Calculations on a Cl_O center in KTaP2O6(P2O7) [P212121] (4a (0.1, 0.4, 0.92)) with r²SCAN with HSE06 band edges (remark: further charges may be stable) yield an emission linewidth at room temperature for hole capture by the 0 charge state of 0.78 eV. With DFT (r2SCAN), we obtain for the (11-20) surface plane of hexagonal YGaO3 [P63cm] (top layer O, then Ga3O5) a calculated surface band gap of 3.31 eV.